Computed values

compound, method, remark, electronic density of states near the Fermi level (within about 0.2 eV) [states/eV per atom]
corundum-type Ti2O3, LDA, doubtful, 0.433